Compound; Space group; Theory; Result
Al4Fe5Ta; P4/mmm, No. 123; DFT-r2SCAN; "states at the Fermi level per eV per atom of its element (Ta 5d) 0.27; states at the Fermi level per eV per atom of its element (Fe 3d) 0.48; states at the Fermi level per eV per atom of its element (Al 3p) 0.11"
VY2B6; P6/mmm, No. 191; DFT-r2SCAN; "wavelength (dip in reflectance) 480 nm; reflectance (dip in reflectance) 36 %"
Al2CS; P-4m2, No. 115; DFT-HSE06; theoretical band gap 1.18 eV
MnAgCaCl6; P-31c, No. 163; r²SCAN+U; "mean Bader basin volume (Ag) 18.3 Å³; mean Bader basin volume (Ca) 13.2 Å³; mean Bader basin volume (Mn) 10.2 Å³; mean Bader basin volume (Cl) 29.1 Å³"
Pu2NaBr6; R3, No. 146; r²SCAN+U; "electrons per atom (filled shells, Pu 6d) 1.6; electrons per atom (filled shells, Pu 5f) 5.6; band centre from the valence band top (filled shells, Pu 5f) -1.22 eV; electrons per atom (filled shells, Br 4p) 5.4; band centre from the valence band top (filled shells, Br 4p) -4.13 eV"
In7Br9; Pa-3, No. 205; r²SCAN+rVV10; "electron density of states mass 0.83 m_e; effective density of conduction states at 300 K 1.9e+19 per cm³; distance to the next conduction band 0.24 eV; hole mass 1.4 m_e; hole density of states mass 2.0 m_e; effective density of valence states at 300 K 7.1e+19 per cm³"
Rh3CaO6; P21/m, No. 11; DFT-r2SCAN; theoretical least direct gap 0.45 eV
ordered Ga0.5Al0.5N; P3m1, No. 156; DFT-r2SCAN; bulk modulus 204 GPa
ordered W0.25Mo0.75B; Amm2, No. 38; DFT-r2SCAN; "permittivity at 633 nm (ε1) -9.8; permittivity at 633 nm (ε2) 20"
NpU2N6; C2/m, No. 12; DFT-r2SCAN; "site moments (U) 0.05 μB; site moments (Np) 1.07 μB"
Sc4FeTe; C2/c; DFT-r2SCAN; "log moment slope with log volume 0.15; hydrostatic bulk modulus 59.4 GPa"
GaCu5BaP2; P4/mmm, No. 123; DFT-r2SCAN; resistivity times mean free path along worst axis 27.7 ×10⁻¹⁶ Ω m²
FeCdTlCl5; C2/c, No. 15; r²SCAN+U+rVV10 shifted to the HSE06 gap; "onset of direct absorption at 1 per μm 3.91 eV; theoretical onset above band gap 0.26 eV; onset of direct absorption at 10 per μm 5.34 eV; direct absorption at 589 nm 0.00 per μm; efficiency of an ideal solar cell 0.5 μm thick by direct absorption 0.2 %"
AlCu3Pd12; P4/mmm, No. 123; DFT-r2SCAN; "reflectance (450 nm) 62 %; reflectance (550 nm) 66 %; reflectance (633 nm) 69 %; reflectance (650 nm) 69 %"
Rh9RuFe2; P4/mmm, No. 123; DFT-r2SCAN; volume 13.5 Å³ per atom
TaYLa2O7; Cmcm, No. 63; DFT-r2SCAN; "shear modulus 76.2 GPa; Young's modulus 196 GPa; Poisson ratio 0.28; density 6.82 g/cm³; hydrostatic bulk modulus 146 GPa; universal anisotropy index 0.28"
MnCuRb2Br6; I4/mmm, No. 139; r²SCAN+U+rVV10; states at the Fermi level 0.048 per eV per atom
SrCsAsSe4; P21/m, No. 11; r²SCAN+rVV10 shifted to the HSE06 gap; "refractive index at long wavelengths 2.26; electronic permittivity 5.12; refractive index at 589 nm 2.50; birefringence at long wavelengths 0.120; birefringence at 589 nm 0.367; onset of direct absorption at 1 per μm 2.27 eV"
Au2Zn5; C2/c; DFT-r2SCAN; "interband ε2 (0.5 eV) 125; interband ε2 (0.75 eV) 77; interband ε2 (1 eV) 43; interband ε2 (1.25 eV) 31; interband ε2 (1.5 eV) 22; interband ε2 (2 eV) 13"
TiGeMoO6; P-31c, No. 163; r²SCAN+U; "field gradient Vzz (O) 6.67 ×10²¹ V/m²; field gradient's asymmetry (O) 0.70; quadrupole coupling size (O) 4.13 MHz; highest NQR line (O) 1.15 MHz"
Ca2Co2RhIr2B4; Fmmm; DFT-r2SCAN; "quadrupole coupling size (B) 0.930 MHz; highest NQR line (B) 0.472 MHz"
Mo4U2Na6O21; P-1, No. 2; DFT-r2SCAN; "shear modulus 20.9 GPa; Young's modulus 53.9 GPa; Poisson ratio 0.29; density 4.75 g/cm³; hydrostatic bulk modulus 39.3 GPa; universal anisotropy index 0.81"
SnGa2SrO6; R-3, No. 148; DFT-r2SCAN; "quadrupole coupling size (O) 2.31 MHz; highest NQR line (O) 0.666 MHz"
Pr2Mo2C3; P21/c; DFT-r2SCAN; formation energy -0.27 eV per atom